Computed values

TiCl4 adsorbed on bare Co(0001), coverage 1.19 per nm², intact by rev-vdW-DF2 -> shortest Ti-Co bond length between adsorbate and surface 2.09 Å